When metavanadic acid (VO2(OH)) in Cc, no. 9 is calculated with DFT-r2SCAN, the electronic contribution to the dielectric constant is 5.71. When CdHfF6 in R-3 is calculated with DFT-r2SCAN, the electronic contribution to the dielectric constant is 2.11, the frequency of the lowest-lying optic mode at the zone centre is 70 cm⁻¹ and the ω_max(Γ) with LO–TO splitting is 640 cm⁻¹. When LaBiO2Br2 in P21/m, no. 11 is calculated with DFT-r2SCAN, the electronic contribution to the dielectric constant is 4.89. When LiAsTe2 in C2/c, no. 15 is calculated with DFT-r2SCAN, the electronic contribution to the dielectric constant is 19.85. We ran DFT-r2SCAN on Ra2SrHf3O9 in Fmmm, no. 69 and found that its electronic contribution to the dielectric constant is 4.30, its frequency of the lowest-lying optic mode at the zone centre is 48 cm⁻¹, its ω_max(Γ) with LO–TO splitting is 817 cm⁻¹ and its average frequency of the IR-active modes is 121 cm⁻¹. We ran DFT-r2SCAN on Na2Mg(PO4)F in Pbcn, no. 60 and found that its electronic contribution to the dielectric constant is 2.29, its frequency of the lowest-lying optic mode at the zone centre is 69 cm⁻¹, its ω_max(Γ) with LO–TO splitting is 1170 cm⁻¹, its ω_min of the polar optical modes is 139 cm⁻¹ and its birefringence in the static limit is 0.50. When KVWO6 in P41, no. 76 is calculated with DFT-r2SCAN, the electronic contribution to the dielectric constant is 4.48, the lowest optical phonon frequency is 21 cm⁻¹, the ω_max(Γ) with LO–TO splitting is 979 cm⁻¹ and the wavenumber span over which the real part of the dielectric function ε1 is negative, within 770 to 1250 cm⁻¹ is 57 cm⁻¹. We ran DFT-r2SCAN on Sr6MgH12Br2 in P-3, no. 147 and found that its electronic contribution to the dielectric constant is 3.87, its frequency of the lowest-lying optic mode at the zone centre is 66 cm⁻¹, its ω_max(Γ) with LO–TO splitting is 1116 cm⁻¹ and its average frequency of the IR-active modes is 174 cm⁻¹. We ran DFT-r2SCAN on ScTaS4 in P2/m, no. 10 and found that its electronic contribution to the dielectric constant is 9.92, its lowest optical phonon frequency is -119 cm⁻¹, its ω_max(Γ) with LO–TO splitting is 371 cm⁻¹, its largest principal refractive index is 3.76 and its largest principal Born effective charge of Sc is 5.96 e. When Cs3BaF5 in P-6m2 is calculated with DFT-r2SCAN, the electronic contribution to the dielectric constant is 2.33, the lowest optical phonon frequency is 36 cm⁻¹ and the maximum phonon frequency ω_max is 365 cm⁻¹. When Ti2(CN2)N2 in P-3m1, no. 164 is calculated with DFT-r2SCAN, the electronic contribution to the dielectric constant is 9.13. When Cs2SnGeCl6 in R3m, no. 160 is calculated with DFT-r2SCAN, the electronic contribution to the dielectric constant is 4.19. When hexagonal sodium antimonide is calculated with DFT-r2SCAN, the electronic contribution to the dielectric constant is 7.13, the frequency of the lowest-lying optic mode at the zone centre is 47 cm⁻¹, the ω_max(Γ) with LO–TO splitting is 205 cm⁻¹ and the average frequency of the IR-active modes is 110 cm⁻¹. We ran DFT-r2SCAN on potassium nitrate (KNO3) in P6322, no. 182 and found that its electronic contribution to the dielectric constant is 1.96, its frequency of the lowest-lying optic mode at the zone centre is -60 cm⁻¹ and its ω_max(Γ) with LO–TO splitting is 1475 cm⁻¹. We ran DFT-r2SCAN on potassium trifluorostannate(II) (KSnF3) in P-1, no. 2 and found that its electronic contribution to the dielectric constant is 2.65, its frequency of the lowest-lying optic mode at the zone centre is 30 cm⁻¹ and its ω_max(Γ) with LO–TO splitting is 506 cm⁻¹. When K10Na9Cl19 in C2/m is calculated with DFT-r2SCAN, the electronic contribution to the dielectric constant is 2.35. We ran DFT-r2SCAN on YScV2O8 in I-4m2, no. 119 and found that its electronic contribution to the dielectric constant is 4.31, its lowest optical phonon frequency is 90 cm⁻¹, its ω_max(Γ) with LO–TO splitting is 977 cm⁻¹ and its inverse effective dielectric constant (1/ε∞ − 1/ε_0) is 0.170. We ran DFT-r2SCAN on wulfenite (PbMoO4) in I41/a and found that its electronic contribution to the dielectric constant is 5.03. We ran DFT-r2SCAN on barium monoxide (BaO) in P63/mmc, no. 194 and found that its electronic contribution to the dielectric constant is 4.05, its frequency of the lowest-lying optic mode at the zone centre is 43 cm⁻¹, its ω_max(Γ) with LO–TO splitting is 421 cm⁻¹ and its average frequency of the IR-active modes is 126 cm⁻¹. When BaO (Fm-3m) is measured, the electronic permittivity is 3.9 (square of refractive index). We ran DFT-r2SCAN on PbAl2S4 in Cccm and found that its electronic contribution to the dielectric constant is 5.94, its lowest optical phonon frequency is 13 cm⁻¹ and its ω_max(Γ) with LO–TO splitting is 513 cm⁻¹. When Cs2NaGaP2 in Ibam, no. 72 is calculated with DFT-r2SCAN, the electronic contribution to the dielectric constant is 6.14. When NaBCNH3 in P-3m1, no. 164 is calculated with DFT-HSE06, the electronic contribution to the dielectric constant is 2.24, the frequency of the lowest-lying optic mode at the zone centre is -23 cm⁻¹ and the ω_max(Γ) with LO–TO splitting is 2509 cm⁻¹. We ran DFT-r2SCAN on CdZr(BO3)2 in R-3 and found that its electronic contribution to the dielectric constant is 3.63, its frequency of the lowest-lying optic mode at the zone centre is 134 cm⁻¹ and its ω_max(Γ) with LO–TO splitting is 1383 cm⁻¹. We ran DFT-r2SCAN on ZrSnF6 in P2/c, no. 13 and found that its electronic contribution to the dielectric constant is 3.09. We ran DFT-r2SCAN on BaTaNbO6 in Pmc21, no. 26 and found that its electronic contribution to the dielectric constant is 4.69, its frequency of the lowest-lying optic mode at the zone centre is 52 cm⁻¹, its ω_max(Γ) with LO–TO splitting is 846 cm⁻¹ and its average frequency of the IR-active modes is 119 cm⁻¹. We ran DFT-PBEsol on Rb4Sr2Sb2O in I4/mmm, no. 139 and found that its electronic contribution to the dielectric constant is 7.62, its frequency of the lowest-lying optic mode at the zone centre is -23 cm⁻¹ and its ω_max(Γ) with LO–TO splitting is 362 cm⁻¹. When Sc2UO5F2 in P4/mmm, no. 123 is calculated with DFT-r2SCAN, the electronic contribution to the dielectric constant is 3.62, the lowest optical phonon frequency is 23 cm⁻¹, the ω_max(Γ) with LO–TO splitting is 808 cm⁻¹, the largest principal refractive index is 1.98 and the largest principal Born effective charge of Sc is 5.74 e. We ran DFT-r2SCAN on AcBiO2Se in Cm, no. 8 and found that its electronic contribution to the dielectric constant is 6.91, its frequency of the lowest-lying optic mode at the zone centre is 41 cm⁻¹, its ω_max(Γ) with LO–TO splitting is 527 cm⁻¹ and its average frequency of the IR-active modes is 51 cm⁻¹. When Na4BN2(N3) in P2/m, no. 10 is calculated with DFT-r2SCAN, the electronic contribution to the dielectric constant is 2.88, the lowest optical phonon frequency is 107 cm⁻¹, the ω_max(Γ) with LO–TO splitting is 2194 cm⁻¹ and the inverse effective dielectric constant (1/ε∞ − 1/ε_0) is 0.207. We ran DFT-r2SCAN on CsPbBiS3 in P3m1, no. 156 and found that its electronic contribution to the dielectric constant is 8.25. When Sc2Cr3O12 in Ia-3d is calculated with DFT-r2SCAN, the electronic contribution to the dielectric constant is 3.80, the lowest optical phonon frequency is 52 cm⁻¹, the ω_max(Γ) with LO–TO splitting is 1038 cm⁻¹, the largest principal refractive index is 1.95 and the largest principal Born effective charge of Sc is 6.67 e. When LaSbO2Se in I4mm, no. 107 is calculated with DFT-r2SCAN, the electronic contribution to the dielectric constant is 7.99, the frequency of the lowest-lying optic mode at the zone centre is 65 cm⁻¹, the ω_max(Γ) with LO–TO splitting is 517 cm⁻¹ and the average frequency of the IR-active modes is 78 cm⁻¹.